## trigonal CuS₂Y (No. 156)
hybrid DFT (HSE06) results
formation energy: -1.6 eV per atom

## trigonal Pt₄S₄Se₆Ti (No. 156)
r²SCAN+D3(BJ) results
formation energy: -0.6 eV per atom

## orthorhombic ordered TaAs₀.₅P₀.₅ (No. 44), Imm2 order with 17% unlike pairs
DFT-LDA results
remark: doubtful: it includes the strain energy of another functional's geometry
formation energy: -0.8 eV per atom

## trigonal AsB₆P₃Sb₂ (No. 156)
GAM results
formation energy: 0.2 eV per atom